The reaction O-H* + (O)2Zr(NEtMe)2* → (O)3Zr(NEtMe)* + HNEtMe (later ligand exchange; following O-H* + Zr(NEtMe)4 → O-Zr(NEtMe)3* + HNEtMe and then O-H* + O-Zr(NEtMe)3* → (O)2Zr(NEtMe)2* + HNEtMe; the grafted Zr is bonded to four O of the surface) on monoclinic ZrO2(-111) bearing 4.5 bridging OH per nm² (hydroxylated) (calculated in a cell of 1.33 square nanometers) was studied in r²SCAN+rVV10 (remark: the initial surface has a lower form), where its highest occupied level of the slab relative to the vacuum level before the reaction equals -5.35 eV and its energy of the slab's lowest unoccupied state relative to the vacuum level before reaction equals -1.98 eV.

Within HSE06, an interstitial Cu atom close to the interface between SiO2 and Si(001) (model no. 2) (2.7 Å into the Si from interface 1, bonded to 1 O + 6 Si at charge +1, bonded to 1 O + 1 Si at charge -1) (remark: one site in one model; its depth differs with its charge) is found to have a total spin magnetization in charge state -1 of 0.00 μ_B, a d(Cu–O), shortest bond of the Cu atom, q = -1 of 1.817 Å and a q_IAO(Cu), charge state -1 of 0.55 e.

Within r²SCAN on r²SCAN+rVV10 geometries, a Cl atom (in BCl2; bonded to B, and to Pt of the surface) of the adsorbed product of the step BCl3 → BCl2* + Cl* on Pt(111) (clean surface) (coverage 0.94 × 10¹⁴ cm⁻²) (remark: the program warned about the relaxation's electronic state; the product may have lower forms) is found to have a ground-state partial charge on Cl from Bader analysis of -0.55 e, a Cl Bader charge (core-hole state, incl. hole charge) of -0.03 e and a number of electrons gained by the adsorbate on core-hole formation from Bader analysis, which overestimates the charge transfer of 0.68.

a Ge dangling bond (backed by two Si and one Ge) near the interface of SiO2 on relaxed Si0.25Ge0.75(001) (1.4 Å into the Si0.25Ge0.75 from interface 1, total charge 0, reaction: Ge• + HCl → Ge-Cl + H) was studied in r²SCAN + transition-state theory with a kT/h prefactor (remark: one path at one site in one model; the released atom ends up bonded, not free; not checked against measurements), where its log10 kf (kf in s⁻¹, ZPE-corrected) at 125 °C equals 3.4, its log10 kf (kf in s⁻¹, ZPE-corrected) at 400 °C equals 7.5, its decadic logarithm of the ZPVE-corrected rate constant of the reverse reaction in s⁻¹ at 125 °C equals 0.7 and its decadic logarithm of the ZPVE-corrected rate constant of the reverse reaction in s⁻¹ at 400 °C equals 5.9.

V_O plus 2 N replacing 2 neighboring O, near the a-La2O3/a-SiO2 heterointerface (a-La2O3 side of interface 1, d = 1.8 Å) was studied in HSE06 (remark: one site in one model; a metastable level; the glass itself may hold the carrier; the defect moves or rebonds away from this site; includes a wider rearrangement of the stack; this method missed its lab check), where its Et − Ev (0/-1), a-La2O3 equals 4.50 eV.

An O atom (bonded to 3 Ga; to 1 In and 2 Ga without the defect; 2.43 Å from the defect) at interstitial H (charge -1; as a hydroxyl; nearest metals Ga at 2.4 Å, Ga at 2.7 Å, In at 2.8 Å, In at 3.0 Å and Ga at 3.1 Å) in a-InGaZnO (In:Ga:Zn = 1:4:1) was studied in r²SCAN (remark: not checked against measurements; a learned potential made the glass; metals trap two of the electrons, and in HSE06 such forms are almost never as stable as charge +1; without the cell's charged background, about 0.2 eV higher per unit of positive charge; with the core hole its sign may differ), where its initial-state O 1s core-level shift (CLS) from the mean O binding energy in the defect-free film equals -0.02 eV and its defect-induced initial-state shift in the O 1s binding energy of the same atom equals -0.56 eV.

An O atom (in C5MoO5; bonded to C; one of 5 alike) of reacted Mo(CO)6 (split into C5MoO5 (on Ge and Si) and CO (on Si)) on bare Si0.5Ge0.5(100), with buckled dimers (p(2×2)) (coverage 0.82 per nm²) was studied in PBEsol ΔSCF on r²SCAN+rVV10 geometries (remark: its lab check passed, but had no case like this; one random arrangement of the alloy; other products may be lower; less sure, as electrons probably drifted into a level that the hole pulls down), where its binding energy Eb of the oxygen 1s level with respect to the vacuum level of the surface without adsorbates (calibrated to one measured line) equals 537.82 eV.

OH group replacing one S atom in a suspended 1T-HfS2 monolayer was studied in HSE06 (remark: a charge is only barely stable; such values missed their lab check), where its (+1/-1) thermodynamic transition level above the valence band edge equals 1.99 eV, its (+1/-1) thermodynamic transition level below the conduction band edge equals 0.19 eV and its vacuum-referenced (+1/-1) charge transition level equals -5.06 eV.

Within HSE06, substitutional Al replacing Hf at the monoclinic HfO2 (101) twin boundary (q = -1, boundary area per solute 0.82 nm²) (remark: not checked against measurements; no finite-size charge correction) is found to have an energy change on moving the solute from a substitutional site in bulk HfO2 to the most stable segregation site of -0.64 eV.

Within rev-vdW-DF2, the splitting of surface-bound N2O into surface-bound NO and N on the iridium (111) surface already carrying 1.9 cyclopentadienyl ligands per square nanometer (1.61 nm² of surface per periodic cell) (remark: this method missed its lab check on clean surfaces' barriers; the layer has a lower arrangement that the search missed; the barrier may be too high, as the path starts above the reactants' lowest state; counts from the reactant's rearranged layer; the top may be too high, as its layer is in a higher form than the reactant's; the clean surface's cell may differ in width) is found to have a change in transition-state energy from the clean surface, with both energies relative to the gas of 0.09 eV.

The reaction O-SnMe3* + H2O → O-SnMe2(OH)* + CH4 (co-reactant's ligand exchange; following O-H* + SnMe4 → O-SnMe3* + CH4; the grafted Sn is bonded to one O of the surface) on hydroxylated beta-Ga2O3 (010) surface with 5.8 terminal and 5.8 bridging OH groups per square nanometre (cell cross-section 1.37 nm² parallel to the surface) was studied in transition-state theory on rev-vdW-DF2//r²SCAN+rVV10 (remark: r2SCAN+rVV10 missed its lab check on barriers), where its log10 of the rate coefficient in s⁻¹ for crossing the barrier out of the adsorbed state at 300 °C equals 1.4 and its log10 of the rate coefficient in s⁻¹ for crossing the barrier out of the adsorbed state at 400 °C equals 3.0.

Within PBEsol on HSE06 geometries, Mn on Ga's site in wurtzite GaN in P63mc (charge +1, spin 3/2, about Cs symmetry, nucleus: Ga with 4 N at 1.93 to 2.00 Å, 3.21 Å from the atom with the most spin, mean of 2 alike) (remark: the isotropic part lacks core polarization) is found to have a Fermi contact term for ⁶⁹Ga of 30.4 MHz and a dipolar hyperfine coupling T(⁶⁹Ga) (A∥ = A_iso + 2T) of 1.97 MHz.

the reaction MoCp2Cl2* → MoCp2Cl* + Cl* on Mo(110) precovered with 5.7 CH3 per nm² (1.75 nm² of surface per periodic cell) was studied in harmonic transition-state theory on rev-vdW-DF2 (remark: this method missed its lab check on clean surfaces' barriers; any barrier to entering the layer is left out; may be too fast, as any rise to the separated fragments isn't counted), where its log10 of the reactive sticking probability at 300 °C, assuming no blocking by the layer equals -0.1.

A C atom (bonded to 3 H and C) of intact adsorbed BuNH2 on amorphous SiO2 bearing 4.1 fluorine atoms per square nanometer (coverage 0.69 × 10¹⁴ cm⁻²) was studied in HSE06 ΔSCF on r²SCAN+rVV10 geometries (remark: not checked against measurements; one small patch, and a learned potential made the glass; the surface is metastable, as it has a lower form), where its core-level C 1s binding-energy shift (relative to C bonded to 3 H and C in gaseous BuNH2) equals 0.23 eV.

Within HSE06 on r²SCAN geometries, an O atom (neighbours Ga at 1.93 Å (which has 4 O), Ga at 1.93 Å (4 O), Zn at 2.08 Å (3 O), Zn at 2.23 Å (4 O); 4.88 Å from the defect) at an O vacancy holding one H (charge 0; as H on metal; the missing O was bonded to 1 Ga and 3 Zn; nearest metals Ga at 1.7 Å, Zn at 2.0 Å, Zn at 2.8 Å, Zn at 3.1 Å and Ga at 3.5 Å) in a-GaZnO (Ga:Zn = 1:2) (remark: not checked against measurements; a learned potential made the glass; the structure isn't a minimum in HSE06; it may ionize in a larger cell; this form is never the stable one in HSE06) is found to have a ¹⁷O isotropic hfcc of -110 MHz, a ¹⁷O hyperfine principal value (smallest in magnitude) of -103 MHz, an intermediate-magnitude principal value of the ¹⁷O hyperfine tensor of -103 MHz and a largest-magnitude principal value of the ¹⁷O hyperfine tensor of -125 MHz.

The reaction B-O + H2S → B-SH + H-O of one molecule with one B-O bond in BPSG oxide with atomic ratios B/Si = 3/14 and P/Si = 2/14 (simulation cell Si28B6P4O75) (at one 1.37 Å bond between the attacked B (bonded to 3 O) and the leaving O (bonded to 1 B and 1 Si, bond angle 118°), selected for its low transition state) was studied in r²SCAN+rVV10 (remark: the glass is a bond-switching model; the attacked bond doesn't fully break; a higher saddle may lie on the way), where its ZPE correction to the barrier measured from the separated reactants (free gas and empty glass) equals 0.01 eV.